Simulation summary

Calculations on Co_Cu in Cu₂YCa₂ (P4/mbm) (1 in 12) with DFT (r2SCAN) yield a lattice parameter a of 7.434 angstrom, a length of lattice vector c of 4.489 angstrom, a mean shortest interatomic distance from the doping site of 2.413 angstrom and a ΔV/V (per-atom volumes) of -0.934 %. With hybrid DFT (HSE06), we obtain for vanadium replacing Mg in B8 MgTe (1 in 36) a lattice parameter a of 4.197 angstrom, a length of lattice vector c of 6.823 angstrom, an average bond length at the dopant site (6 nearest neighbors) of 2.918 angstrom and a ΔV/V (per-atom volumes) of -0.299 %. Calculations on Mn_Ti in calcite-type TiBO₃ (1 in 8) with DFT (r2SCAN) yield a lattice parameter a of 4.672 angstrom, a length of lattice vector c of 14.92 angstrom, an average bond length at the dopant site (6 nearest neighbors) of 2.171 angstrom and a ΔV/V (per-atom volumes) of 0.671 %. Calculations on Ta_Ti (next to 2 Al and 10 Ti) in AlTi₈ (I4/mmm) (1 in 24) with DFT (r2SCAN) yield a lattice parameter a of 8.779 angstrom, a length of lattice vector c of 3.985 angstrom, an average bond length at the dopant site (12 nearest neighbors) of 2.894 angstrom and a ΔV/V (per-atom volumes) of 0.107 %. Calculations on Sn_Al in Al₂Au₅ (P-1) (1 in 8) with DFT-PBEsol yield a lattice parameter a of 6.186 angstrom, a b lattice parameter of 6.368 angstrom, a length of lattice vector c of 7.601 angstrom, an average bond length at the dopant site (9 nearest neighbors) of 2.903 angstrom and a ΔV/V (per-atom volumes) of 2.658 %. With DFT (r2SCAN), we obtain for Hf_Ti (next to 2 Ge, 2 Mo, 3 Si and 4 Ti) in Mo₅Ti₅Ge₃Si₃ (Cm) (1 in 10) a lattice parameter a of 9.127 angstrom, a b lattice parameter of 9.102 angstrom, a length of lattice vector c of 7.387 angstrom, an average bond length at the dopant site (11 nearest neighbors) of 2.863 angstrom and a ΔV/V (per-atom volumes) of 0.920 %. With DFT (r2SCAN), we obtain for Se substituting for O (site 3 of 3) in La3SnO3 (P-1) (1 in 12) a lattice parameter a of 4.018 angstrom, a b lattice parameter of 7.482 angstrom, a length of lattice vector c of 11.54 angstrom, an average bond length at the dopant site (4 nearest neighbors) of 2.904 angstrom and a ΔV/V (per-atom volumes) of 3.620 %. Calculations on Si substituting for Ge (site 2 of 4) in Y3Mn2Ge7 (Cmmm) (14.3% Si) with DFT (r2SCAN) yield a lattice parameter a of 4.200 angstrom, a b lattice parameter of 24.94 angstrom, a length of lattice vector c of 4.242 angstrom, a mean shortest interatomic distance from the doping site of 2.249 angstrom and a ΔV/V (per-atom volumes) of -1.087 %. With DFT (r2SCAN), we obtain for MoVSi (P-62m) a lattice parameter a of 6.634 angstrom, a length of lattice vector c of 3.229 angstrom, a mass density of 7.082 g/cc, an average nearest-neighbour interatomic distance of 2.465 angstrom and a minimum atomic pair distance r_min of 2.351 angstrom. Calculations on Al₂In₅SiSb₆ (P1) (middle pair) with DFT (r2SCAN) yield a lattice parameter a of 7.813 angstrom, a b lattice parameter of 7.787 angstrom, a length of lattice vector c of 16.15 angstrom and a shortest Si···Si pair distance d_min of 6.344 angstrom. With DFT (r2SCAN), we obtain for Rh_V in rutile VO₂ (1 in 8) a lattice parameter a of 4.561 angstrom, a length of lattice vector c of 2.840 angstrom, an average bond length at the dopant site (6 nearest neighbors) of 2.015 angstrom and a ΔV/V (per-atom volumes) of 1.263 %. Calculations on a (110)-oriented slab of Ni₂PtCo₂ (about 7 Å thick (on the ordered crystal's own axes)) with DFT-PBEsol yield a lattice parameter a of 3.645 angstrom, a b lattice parameter of 17.29 angstrom, an average nearest-neighbour interatomic distance of 2.387 angstrom and a thickness between the outermost atoms of 5.709 angstrom.